Calculated properties

crystal, space group, theory, birefringence magnitude, refraction index
CaIn₂Te₄, "I422, no. 97", "r²SCAN, of the electrons alone, at long wavelengths", 0.532, 3.019